Simulation summary

compound; space group; theory; Vzz(Pd) [×10²¹ V/m²]; palladium electric field gradient (EFG) asymmetry parameter; magnitude of e²qQ/h at the Pd site [MHz]; highest Pd NQR frequency [MHz]
Ca3PdAu3; C2/m; r2SCAN meta-GGA; -5.25; 0.96; 83.8; 22.3